Simulation summary

compound & symmetry & system & method & result \\
\hline
LiCuGa2Se4 & I-4, #82 & +1.5% uniaxial strain along [110], other dimensions held & r²SCAN & strain energy E_s 1.420 meV/atom; uniaxial stress σ (positive in tension) 1.329 GPa \\
In2O3 & R-3 & +2.25% shear strain between [11-20] and [1-100] & PBEsol & strain energy E_s 1.559 meV/atom; σ_shear 1.646 GPa \\